| Crystal | Space group | System | Method | Remark | Result |
|---|---|---|---|---|---|
| wurtzite-phase Al0.67Sc0.33N(0001) layer between two tungsten (110) contacts held at the same potential | - | 8 cation planes thick, ordered alloy with zigzag chains of the rarer cation, bcc W strained to fit the film, abrupt single-domain model, with 1/3 N added for each outermost cation at its top interface, polarized away from the top interface | PBEsol on r2SCAN+rVV10 geometries | not checked against measurements; includes any change in the interface's reconstruction | energy change from the stoichiometric interface (relative to N2 at 0 K, uncorrected) -0.88 eV per N added |
| Si-Ge bond oxidation in an aqueous medium with HO2⁻ as the oxidant (SiGe represented by a SiH2F-GeH3 cluster) | - | 3 additional explicit water molecules, 1 M etchant, stepwise oxidation | r2SCAN-D4/SMD//B3LYP-D4 | this method missed its lab check; ωB97M-V's barriers for Ge and SiGe are far above those from measured etch rates | Gibbs energy barrier at 25 °C (largest rise from the reactants or any minimum reached first) 15.4 kJ/mol; log10 of the Eyring rate per bond in s⁻¹ (25 °C, 1 mol/L of etchant) 10.1 |
| isolated In adatom on clean wurtzite ZnO(10-10) | - | unreacted with the surface | rev-vdW-DF2 | the same calculation in r2SCAN+rVV10 missed its lab check | binding energy against the free atom (positive if bound) 2.42 eV |
| MgCl2(10-14) facet | - | ligand transfer Cl* + HI → I* + HCl, which hands I to a top Mg atom (originally bonded to 5 Cl), surface unit cell of 1.56 nm² | r2SCAN+rVV10 | this method missed its lab check on barriers; a lower path may exist; the saddle may be that of another motion | activation barrier (from the adsorbed state) 0.84 eV; transition-state energy (relative to the separated reactants) 0.51 eV; reverse barrier (from the adsorbed products) 0.24 eV |
| diamond cubic Si | Fd-3m | Zn on Si's site next to interstitial Cr, charge 0, spin 2, about Cs symmetry, nucleus: Si with 3 Si at 2.34 to 2.38 Å, 1 Zn at 2.43 Å and 1 Cr at 2.70 Å, 2.7 Å from the atom with the most spin | DD-PBE0 on HSE06 geometries | - | net spin on the atom (in its Voronoi cell) 0.068 electrons |
| AlH(CH3)Br···BBr2CH3 product complex formed by gas-phase ligand exchange between AlH(CH3)2 and BBr3 | - | multiplicity = 1 | ωB97X-D3(BJ) | - | B-C distance (bond that the reaction forms) 1.57 Å; B-C Mayer bond order (bond that the reaction forms) 1.29 |
| free-standing ZrO2 slab (parent phase: tetragonal P42/nmc, orientation: (101), cation layers: 6) | - | indexed on a 3.6 × 3.6 × 5.2 Å cell, with 2 H2O taken up on each face, doped with 1 La for Zr and 1 interstitial H per 45 Å² cell, dopants in the second cation layer | r2SCAN on r2SCAN+rVV10 geometries | not checked against measurements | solution energy (taking up hexagonal La2O3 and H2O and giving off monoclinic ZrO2) -0.335 eV per La |
| GaP | - | antisite gallium on the phosphorus sublattice (Ga_P), net magnetization 1 μB (q = -1), 0 μB (q = -2) | HISS | - | mass-weighted displacement ΔQ between the charge states (-1/-2) 2.14 amu^½ Å; largest displacement of an atom between the charge states (-1/-2) 0.12 Å |
| gas-phase dissociation V(NtBu)I3⁺ → V(NtBu)I2⁺ + I | - | - | ωB97M-V//ωB97X-D3(BJ) | not checked against measurements; includes a large, rough spin-orbit shift | dissociation energy at 0 K 1.43 eV |
| bare Ni(111) | - | Cl atom (in ClMoO2; bonded to Mo) of reacted MoO2Cl2 (split into ClMoO2 (on Ni) and Cl (on Ni)), coverage 1.20 per nm² | PBEsol ΔSCF on r2SCAN+rVV10 geometries | not checked against measurements; other products may be lower | core-level Cl 2p3/2 binding-energy shift (relative to Cl bonded to Mo in gaseous MoO2Cl2, after adding the adsorbate-free surface's work function) -2.78 eV |
| bare RuAl(110) | - | ordered monolayer of the carboxylic acid C12H24O2 (R-COOH → RCOO* + ½ H2, R = undecyl), 3.19 molecules per nm², 2 per cell | optB88-vdW on rev-vdW-DF2 geometries | this kind of calculation missed its lab check; r2SCAN+rVV10's magnetism here may be an artefact; such changes were mostly too negative; noisy by about 0.05 eV | change in work function on coating -1.13 eV |
| interstitial Li in amorphous Ni60Nb40 | - | initial guess: largest voids, structure relaxed, mean across sites | RPBE on r2SCAN geometries | not checked against measurements; a learned potential made the glass | solution energy (against bulk Li) 0.90 eV |
| elementary step IrO(CHD)* → IrO* + CHD* over Ir(100) | - | chd: 1,3-cyclohexadiene | optB88-vdW//rev-vdW-DF2 | this method puts whole depositions too far uphill | reaction energy (each species adsorbed separately) -1.16 eV |
| Pt impurity at the Mo(110)/bcc-Ta(110) coincidence-site-lattice interface | - | one impurity atom per 0.63 nm², near-coincidence match of 9:8 surface cells, in-plane rotation 19.5°, misfit accommodated by straining the tantalum 1.1% and 1.1% | RPBE | the same calculation in r2SCAN missed its lab check; an idealized interface, with no sites tried inside the Ta; an atom of the conductor has entered the other material | Rice-Wang change in the work of separation per solute atom (negative if embrittling) (solute on the Mo fracture surface) -0.75 eV |
| reaction NiCp(NO)* → Ni(cyclo[CCHCHCHCH])(NO)* + H* on Si-terminated NiSi2(111) precovered with 2.6 N(CH3)2 per nm² | - | 1.15 nm² surface supercell | rev-vdW-DF2 | this method missed its lab check on clean surfaces' barriers; the barrier may be too low, as DFT didn't follow the whole path; it binds differently on the clean surface | energy of the transition state less that on the clean surface, both relative to the gas 0.43 eV |
| Br-adsorbed W(110) (θ = 4.7 Br/nm², initially adsorbate-free surface) | - | surface unit cell of 0.85 nm² | r2SCAN+rVV10 | this method missed its lab check on level shifts | work function 4.30 eV; change in work function from the unmodified surface -0.63 eV |